DFT results

crystal, method, energy relative to the initial configuration [eV]
"SiO2: α-quartz with 1 F, 2 Ge and 2 O added, and 2 Si removed, in charge state −1, structure 9e20cc", PBEsol, -1.39
"TiN: the TiN(001) surface with 2 O, 1 W and 3 H added, structure db5776", r2SCAN, -9.75
"ZrO2: monoclinic ZrO2 with 2 C and 1 Y added, and 1 Zr removed, in charge state −1, structure 8b97b2", r2SCAN, -0.33
"WSe2: monolayer WSe2 with 2 O and 1 H added, and 1 Se removed, structure db9fe0", r2SCAN, -0.30
"MoS2: monolayer MoS2 with 4 O added, structure 079e97", r2SCAN, -6.80
"HfO2: polar orthorhombic HfO2 with 1 N, 1 Ti and 1 H added, and 1 Hf and 2 O removed, in charge state +2, structure c68c54", PBEsol, -0.69
"MgO: MgO with 1 B, 1 O and 2 H added, and 2 Mg removed, in charge state −1, structure d0785a", PBEsol, -7.52
"Si: silicon with 1 As and 1 Sb added, and 3 Si removed, in charge state −1, structure 672dc7", PBEsol, -0.83
"Al2O3: α-Al2O3 with 3 H added, in charge state +1, structure 36ef7f", PBEsol, -1.14
"CdTe: CdTe with 2 Cl added and 3 Te removed, in charge state +2, structure e3283b", PBEsol, 0.03
"In2O3: In2O3 with 1 F and 2 H added, structure 9334c0", PBEsol, 0.11
"AlN: AlN with 1 C, 1 Si and 2 H added, and 1 Al and 1 N removed, structure 1dfdd0", r2SCAN, -1.03
"GaN: GaN with 1 C, 1 Ga and 1 O added, and 2 N removed, in charge state +1, structure a891b7", PBEsol, -0.91
"4H-SiC cell with 2 extra Cl, 1 extra H and net charge +2 (structure no. 772545)", r2SCAN, -2.18
"GaAs: GaAs with 1 As, 1 Zn and 1 H added, and 2 Ga removed, in charge state −2, structure 0713ad", PBEsol, -3.12
"C: diamond with 1 B and 1 S added, and 4 C removed, structure 2dc042", PBEsol, -0.96